Computed values

Al4CO4 in No. 36, +1% strain applied along the [010] axis by r2SCAN+D3(BJ)-ATM => lowest ω_opt(Γ) (< 0 if imaginary) 157.0 cm⁻¹, average ε∞ 3.136, direction-averaged n(0) 1.771 [observed: unstrained Al4CO4 (orthorhombic): refractive index = 1.985 (at 589 nm, least principal value)]
Mn3CoNi2 in No. 47 by PET-OMat-S (machine-learned potential) (remark: not the ground state) => lowest ω_opt(Γ) (< 0 if imaginary) 123.2 cm⁻¹
ordered BeSn0.5Si0.5As2 in No. 82, +1.6% biaxial strain parallel to (110) by HISS => lowest ω_opt(Γ) (< 0 if imaginary) 108.9 cm⁻¹
PbHg3Se2Te2 in Cm by PET-OMat-S (machine-learned potential) => lowest ω_opt(Γ) (< 0 if imaginary) 14.79 cm⁻¹